amorphous In-Ga-Zn-O (In:Ga:Zn = 10:1:1), In atom (bonded to 5 O; 2.55 Å from the defect) at interstitial H (charge -1; as a hydroxyl; nearest metals In at 2.5 Å, In at 2.6 Å, In at 2.8 Å, In at 2.8 Å and Zn at 3.4 Å) by LAK on r²SCAN geometries (remark: such values missed their lab check, which had only other elements; a learned potential made the glass; it may ionize in a larger cell; metals trap two of the electrons, and in HSE06 such forms are almost never as stable as charge +1) → quadrupole coupling C_Q of ¹¹⁵In 132 MHz
amorphous InGaZnO4 cooled from the melt at 3 K/ps, In atom (bonded to 4 O and 1 H; to 4 O without the defect; 1.85 Å from the defect) at an O vacancy holding one H (charge -1; as H on metal; the missing O was bonded to 2 Ga and 1 Zn; nearest metals Zn at 1.4 Å, Ga at 1.4 Å, Ga at 2.0 Å, Zn at 3.4 Å and Zn at 3.7 Å) by r2SCAN (remark: such values missed their lab check, which had only other elements; a learned potential made the glass; it may ionize in a larger cell; metals trap two of the electrons, and in HSE06 such forms are almost never as stable as charge +1) → quadrupole coupling C_Q of ¹¹⁵In 303 MHz, field-gradient asymmetry η 0.41
amorphous In-Ga oxide (In:Ga = 3:1), In atom (bonded to 5 O; to 6 O without the defect; 3.89 Å from the defect) at an O vacancy holding one H (charge +1; as H on metal; the missing O was bonded to 3 In and 1 Ga; nearest metals In at 2.1 Å, In at 2.4 Å, In at 2.5 Å, Ga at 3.2 Å and Ga at 3.4 Å) by r2SCAN (remark: such values missed their lab check, which had only other elements; a learned potential made the glass; includes a lasting rearrangement of the glass) → quadrupole coupling C_Q of ¹¹⁵In -130 MHz, field-gradient asymmetry η 0.78
amorphous In-Ga-Zn-O (In:Ga:Zn = 5:1:6), In atom (with a share of the trapped electrons; neighbours O at 2.11, 2.14, 2.22 and 2.28 Å; nearest metal In at 3.09 Å; 3.44 Å from the defect) at interstitial H (charge -1; as a hydroxyl; nearest metals In at 2.5 Å, In at 2.6 Å, Zn at 2.6 Å, Zn at 2.7 Å and In at 2.9 Å) by r2SCAN (remark: such values missed their lab check, which had only other elements; a learned potential made the glass; it may ionize in a larger cell; metals trap two of the electrons, and in HSE06 such forms are almost never as stable as charge +1; includes a lasting rearrangement of the glass; the sign means little, as η is near 1) → quadrupole coupling C_Q of ¹¹⁵In 165 MHz, field-gradient asymmetry η 0.97
amorphous In-Ga-Zn-O (In:Ga:Zn = 1:3:6), In atom (bonded to 5 O; 3.84 Å from the defect) at an O vacancy holding one H (charge +1; as H on metal; the missing O was bonded to 1 Ga and 3 Zn; nearest metals Ga at 1.7 Å, Zn at 2.1 Å, Zn at 2.4 Å, Zn at 2.8 Å and Zn at 3.3 Å) by HSE06 on r²SCAN geometries (remark: such values missed their lab check, which had only other elements; a learned potential made the glass; the sign means little, as η is near 1) → quadrupole coupling C_Q of ¹¹⁵In 188 MHz
amorphous In-Ga-Zn oxide (In:Ga:Zn = 3:1:1), In atom (bonded to 5 O at 2.07 to 2.22 Å), defect-free, quenched sample 3 by r²SCAN with semicore states (remark: such values missed their lab check, which had only other elements; a learned potential made the glass) → quadrupole coupling C_Q of ¹¹⁵In -164 MHz
amorphous In2O3, In atom (with a share of the trapped electrons; neighbours O at 2.18, 2.19, 2.20 and 2.25 Å; nearest metal In at 3.04 Å; 2.29 Å from the defect) at interstitial H (charge -1; as a hydroxyl; nearest metals In at 2.3 Å, In at 2.6 Å, In at 2.7 Å, In at 2.8 Å and In at 3.0 Å) by HSE06 on r²SCAN geometries (remark: such values missed their lab check, which had only other elements; a learned potential made the glass; it may ionize in a larger cell; metals trap two of the electrons, and in HSE06 such forms are almost never as stable as charge +1; includes a lasting rearrangement of the glass) → quadrupole coupling C_Q of ¹¹⁵In -119 MHz, field-gradient asymmetry η 0.57
amorphous In-Ga-Zn-O (In:Ga:Zn = 4:2:3), In atom (bonded to 5 O; to 6 O without the defect; 3.64 Å from the defect) at interstitial H (charge -1; as H on metal; nearest metals In at 1.8 Å, In at 2.1 Å, Zn at 2.5 Å, Ga at 2.5 Å and Zn at 3.2 Å) by r2SCAN (remark: such values missed their lab check, which had only other elements; a learned potential made the glass; usually not the lowest form at this charge) → quadrupole coupling C_Q of ¹¹⁵In 210 MHz, field-gradient asymmetry η 0.42
amorphous In-Ga-Zn oxide (In:Ga:Zn = 1:2:1), In atom (bonded to 6 O; 3.68 Å from the defect) at interstitial H (charge -1; as H on metal; nearest metals Zn at 1.7 Å, Ga at 1.9 Å, Ga at 2.5 Å, Ga at 2.8 Å and Zn at 3.1 Å) by LAK on r²SCAN geometries (remark: such values missed their lab check, which had only other elements; a learned potential made the glass; usually not the lowest form at this charge; includes a lasting rearrangement of the glass) → quadrupole coupling C_Q of ¹¹⁵In 177 MHz
a-InZnO (In:Zn = 1:3), In atom (bonded to 6 O; 3.02 Å from the defect) at interstitial H (charge -1; as a hydroxyl; nearest metals Zn at 2.6 Å, In at 2.7 Å, In at 2.8 Å, Zn at 2.9 Å and Zn at 2.9 Å) by LAK on r²SCAN geometries (remark: such values missed their lab check, which had only other elements; a learned potential made the glass; it may ionize in a larger cell; metals trap two of the electrons, and in HSE06 such forms are almost never as stable as charge +1) → quadrupole coupling C_Q of ¹¹⁵In 267 MHz
amorphous In-Ga-Zn-O (In:Ga:Zn = 3:1:2), In atom (bonded to 5 O; 3.70 Å from the defect) at an O vacancy (charge 0; the missing O was bonded to 2 In and 1 Ga; nearest metals In at 1.7 Å, In at 1.9 Å, Ga at 2.3 Å, In at 3.3 Å and In at 3.7 Å) by LAK on r²SCAN geometries (remark: such values missed their lab check, which had only other elements; a learned potential made the glass; it may ionize in a larger cell) → quadrupole coupling C_Q of ¹¹⁵In -193 MHz
amorphous In-Ga-Zn oxide (In:Ga:Zn = 2:1:1), In atom (with a share of the trapped electrons; neighbours O at 2.10, 2.27 and 2.53 Å; nearest metal Zn at 2.60 Å; 3.08 Å from the defect) at interstitial H (charge -1; as a hydroxyl; nearest metals In at 2.6 Å, In at 2.6 Å, Ga at 2.6 Å, In at 3.0 Å and In at 3.1 Å) by r2SCAN (remark: such values missed their lab check, which had only other elements; a learned potential made the glass; it may ionize in a larger cell; metals trap two of the electrons, and in HSE06 such forms are almost never as stable as charge +1; includes a lasting rearrangement of the glass) → quadrupole coupling C_Q of ¹¹⁵In -384 MHz, field-gradient asymmetry η 0.33
amorphous In-Ga-Zn-O (In:Ga:Zn = 1:1:4), In atom (bonded to 4 O; to 5 O without the defect; 3.71 Å from the defect) at an O vacancy (charge +2; the missing O was bonded to 4 Zn; nearest metals Zn at 2.0 Å, Zn at 2.1 Å, Zn at 2.2 Å, Zn at 2.8 Å and Zn at 3.3 Å) by HSE06 on r²SCAN geometries (remark: such values missed their lab check, which had only other elements; a learned potential made the glass; the sign means little, as η is near 1) → quadrupole coupling C_Q of ¹¹⁵In 237 MHz
amorphous In-Ga-Zn-O (In:Ga:Zn = 4:1:1), In atom (bonded to 6 O; 3.32 Å from the defect) at an O vacancy holding one H (charge -1; as H on metal; the missing O was bonded to 3 In and 1 Ga; nearest metals In at 1.6 Å, In at 1.7 Å, In at 2.5 Å, In at 3.3 Å and In at 3.4 Å) by LAK on r²SCAN geometries (remark: such values missed their lab check, which had only other elements; a learned potential made the glass; it may ionize in a larger cell; metals trap two of the electrons, and in HSE06 such forms are almost never as stable as charge +1) → quadrupole coupling C_Q of ¹¹⁵In 273 MHz